First-principles data

When TiAg<sub>2</sub>Al [No. 123] is calculated with HSE12, the calculated energy gap is 0.00 eV.